Computed values

## Ir2TeSeF2 (space group P3m1), P3m1 order with 25% unlike pairs
vdW-DF3-opt2 results
remark: doubtful: it includes the strain energy of another functional's geometry
energy relative to the P3m1 order with 50% unlike pairs: 365.8 meV/atom